* MgFe6Ge4, (0001)-oriented film, ~13 Å thick, indexed on the ordered crystal's axes, outermost Ge replaced by Si: r2SCAN (remark: doubtful) work function 4.98 eV
* NbSeSI2 in P-1, triclinic: rVV10 formation energy -0.83 eV per atom
* ordered NiGe0.25Si0.75(100) surface in Pmn21, orthorhombic, slab thickness = 8.3 Å: PBEsol computed band gap 0.00 eV
* BaAgSi in Immm, orthorhombic, neutral barium vacancy, 24-atom host supercell, chemical potentials taken from the elemental phases: r2SCAN+SOC (remark: doubtful: it includes the strain energy of another functional's geometry) formation energy 3.16 eV
* Hf4CuS8 in I-4m2, tetragonal, neutral sulfur vacancy (3-fold site), 26-atom host supercell, chemical potentials taken from the elemental phases: SevenNet-l3i5 (machine-learned potential) formation energy 3.88 eV
* Ti3Fe2Ga(110) surface in P4/mmm, tetragonal, slab thickness = 8.2 Å: r2SCAN density of states within about 0.2 eV of the Fermi level 0.594 states/eV per atom
* In3Te in R-3m, rhombohedral, neutral hydrogen at an interstitial site, 28-atom host supercell, chemical potentials taken from the elemental phases: LDA formation energy 0.75 eV
* CuAlSeTe in Cc, monoclinic: r2SCAN mean distance from Te to its 4 nearest neighbours 2.596 Å